DFT results

Q: What does DFT (r2SCAN) give for Si substituting for Ni at the coincidence interface of Si-terminated NiSi2(111) with Ti-terminated TiN(111) (most stable site, one antisite atom per 0.88 nm², matched at 7:12 surface cells, rotated by 10.9°, TiN strained by -2.8% and -2.8%) (remark: an idealized interface, with no sites tried inside the TiN)?
A: The shortest Si-Si bond length at the antisite atom is 2.37 Å, the distance from the Si antisite atom to the nearest Ti atom is 2.56 Å, the Bader partial charge of the Si antisite defect atom is -0.51 e, the local magnetic moment (Hirshfeld) on the Si antisite atom is 0.00 Bohr magnetons and the Voronoi-partitioned volume per atom for the Si antisite atom is 14.8 Å³.

Task: estimate the HSE06+rVV10 on r2SCAN+rVV10 geometries result for one yttrium atom on an unsupported, defect-free monolayer of 1H-MoTe2 (where it lands, in a periodic sheet of 63 atoms).
Answer: E_HOMO − E_vac (atom side) -3.97 eV and absolute LUMO level on the vacuum scale, atom side -3.53 eV

Q: What does RPBE//rev-vdW-DF2 give for Ta(NH3)Br4* → TaBr4* + NH3* on the N-terminated ε-TaN(10-11) surface?
A: The activation energy from the adsorbed reactant is 1.14 eV.

Task: estimate the transition-state theory on HSE06-D3(BJ)//r2SCAN+rVV10 result for the reaction Si-H* + MoCl5 → Si-MoCl4* + HCl on H-terminated Si(100)-(2×1), one H per surface dimer atom (1.18 nm² cell, gas at 10 Pa) (remark: r2SCAN+rVV10 missed its lab check on sticking probabilities; with estimated vibrations).
Answer: common logarithm of the net per-site reaction rate in s⁻¹ at 150 °C, competition from other reactions ignored 3.3, common logarithm of the net per-site reaction rate in s⁻¹ at 250 °C, competition from other reactions ignored 2.6, common logarithm of the net per-site reaction rate in s⁻¹ at 350 °C, competition from other reactions ignored 2.2 and common logarithm of the net per-site reaction rate in s⁻¹ at 450 °C, competition from other reactions ignored 1.9

Task: estimate the harmonic transition-state theory on rev-vdW-DF2 result for the reaction RuH(PF2)(PF3)* → Ru(PF2)(PF3)* + H* on Ru(0001) (remark: this method missed its lab check on barriers).
Answer: lg(k_fwd/s⁻¹) at 200 °C 11.4, lg(k_fwd/s⁻¹) at 300 °C 11.7, lg(k_fwd/s⁻¹) at 400 °C 12.0 and log10 of the reverse rate coefficient in s⁻¹ per surface site at 300 °C, for unit coverages of the reacting species 10.2

Q: What does r2SCAN ΔSCF on r2SCAN+rVV10 geometries give for a Br atom (in BrSi; bonded to Si) of reacted SiBr4 (split into BrSi (on Rh) and 3 × Br (on Rh)) on pristine rhodium (111) substrate (coverage 1.01 per nm²) (remark: not checked against measurements; other products may be lower)?
A: The Br 3d5/2 BE shift (after adding the work function of the surface without adsorbates, reference: Br attached to Si in SiBr4 vapor) is -2.07 eV, the initial-state contribution to the bromine 3d5/2 chemical shift from bromine bonded to silicon in SiBr4 vapour, corrected by adding the adsorbate-free substrate's work function is 0.17 eV and the electronic relaxation part of the work-function-corrected bromine 3d5/2 XPS shift vs. Br attached to Si in SiBr4 vapour (Φ of the adsorbate-free surface added) is -2.24 eV.

Task: estimate the DFT (LDA) result for wurtzite GaN with 16.7% Lu on the cation sublattice ((0001) film at +1% biaxial strain, one quasi-random Ga40Lu8N48 cell) (remark: not checked against measurements).
Answer: √(C33^D/ρ) 6.52 km s⁻¹

Q: What does transition-state theory on optB88-vdW//r2SCAN+rVV10 give for the reaction [C2H6N]* + HfCl4 → Cl* + [C2H6N]HfCl3* at a full inhibitor layer of (dimethylamino)trimethylsilane (bound by SiMe3(NMe2) → SiC3H9* + C2H6N*; 0.8 per nm²) on bare amorphous HfO2 (1.19 nm² cell, gas at 10 Pa) (remark: not checked against measurements; a higher saddle may lie on the way; an upper limit; one patch of a glass that a learned potential made; with estimated vibrations)?
A: The log10 of the reactive sticking coefficient at 250 °C is 0.0.